Simulation summary

- 4H-SiC in P6₃mc, Te replacing C, 4H, C(k) site, q = +2, defect concentration 1×10²⁰ cm⁻³, free-carrier scattering neglected, directionally averaged: PBEsol (partly with r²SCAN force constants) + T-matrix and Boltzmann transport (remark: the same calculation in r2SCAN missed its lab check on dopants that give free carriers; the defect's scattering is probably a little low; from a small supercell, whose images affect the defect strongly) kL (T = 300 K, boundary scattering length 20 nm) 23.2 W m-1 K-1, kL (T = 300 K, boundary scattering length 100 nm) 46.6 W m-1 K-1, kL (T = 300 K, boundary scattering length 1000 nm) 72.5 W m-1 K-1